Calculated properties

Formula  Space group  System  Functional  Remark  Result  experiment
B3Al4As6P  No. 44  -  r2SCAN  -  calculated minimum direct energy gap 0.591 eV  -
HgZnO2  No. 166  -2.4% equibiaxial strain in (10-10)  SCAN  doubtful: a label or description may not fit the structure that was computed  calculated minimum direct energy gap 1.407 eV  -
Bi2TeO6  No. 64  under an applied pressure of 9 GPa  HSE06  -  calculated minimum direct energy gap 3.076 eV; median energy of optical excitations 8.619 eV  -
InSO3H  No. 2  constrained to the InSeO3H lattice  HSE06  -  calculated minimum direct energy gap 2.666 eV; median energy of optical excitations 9.003 eV  -
tetragonal TlS  No. 140  -  HSE06  -  calculated minimum direct energy gap 1.603 eV  TlS (α-NaFeO2 type, R-3m): optical gap 1.0 eV (normal conditions, approximate, optical absorption)
ZrSeTe  No. 24  ε_[010] = -0.5%, uniaxial  HSE06  -  calculated minimum direct energy gap 2.096 eV; median energy of optical excitations 4.673 eV; ΔE vs. the undeformed cell 0.057 meV atom⁻¹; uniaxial tensile stress (negative in compression) -0.067 GPa  -
ZrSi3O8  No. 65  -  QSGW  -  calculated minimum direct energy gap 6.389 eV  -
Na2LaYS4  No. 119  -  MVS  -  calculated minimum direct energy gap 2.950 eV  -
SrTi3O7  P21/m  -2% uniaxial strain along [100]  PBEsol  -  calculated minimum direct energy gap 2.749 eV  -
Hf3ZrO8  No. 121  -  r2SCAN  -  calculated minimum direct energy gap 5.059 eV  -
zinc-blende SiGe  F-43m  -1% uniaxial strain along [001]  OFR2  -  calculated minimum direct energy gap 1.921 eV  -
double perovskite Ca3WO6  -  +1% equibiaxial strain in (100)  HSE06  -  calculated minimum direct energy gap 4.936 eV; ΔE vs. the undeformed cell 1.785 meV atom⁻¹; mean biaxial stress (tension positive) 2.412 GPa  -